DFT results

Fe2Co2Al in R-3m / r²SCAN (remark: 66% if the elements aren't told apart) / proportion of the equilibrium particle surface occupied by the dominant facet type 34 %
Ca₂Zn₃Ga₅ in Ibam / r²SCAN+rVV10 (remark: 50% if the elements aren't told apart) / proportion of the equilibrium particle surface occupied by the dominant facet type 26 %
Y₅AsSe₄ in Immm / r²SCAN+rVV10 (remark: 98% if the elements aren't told apart) / proportion of the equilibrium particle surface occupied by the dominant facet type 66 %
Fe₅Ni₇ in C2/m / r²SCAN (remark: 55% if the elements aren't told apart) / proportion of the equilibrium particle surface occupied by the dominant facet type 29 %
ScHf₃Si₄ in Pm / r²SCAN (remark: 66% if the elements aren't told apart) / proportion of the equilibrium particle surface occupied by the dominant facet type 33.6 %
Ag6Cd2Sn in P-1 / r²SCAN+rVV10 (remark: 36% if the elements aren't told apart) / proportion of the equilibrium particle surface occupied by the dominant facet type 15 %
WO(SO₄)₂ in P2₁/c / r²SCAN / proportion of the equilibrium particle surface occupied by the dominant facet type 65 % / elongation of the equilibrium crystal habit 1.47
Zr4CN3 in C2/m / r²SCAN (remark: 97% if the elements aren't told apart) / proportion of the equilibrium particle surface occupied by the dominant facet type 65 %
MgZr₅N₆ in C2/m / r²SCAN (remark: 100% if the elements aren't told apart) / proportion of the equilibrium particle surface occupied by the dominant facet type 66 %
Pd₃Au₄ in Immm / r²SCAN+rVV10 (remark: 59% if the elements aren't told apart) / proportion of the equilibrium particle surface occupied by the dominant facet type 32 %
Al7BN8 in Cm / r²SCAN / proportion of the equilibrium particle surface occupied by the dominant facet type 28 %
Nd₄AlSe₃ in I4/mmm / r²SCAN+rVV10 (remark: 94% if the elements aren't told apart) / proportion of the equilibrium particle surface occupied by the dominant facet type 62 %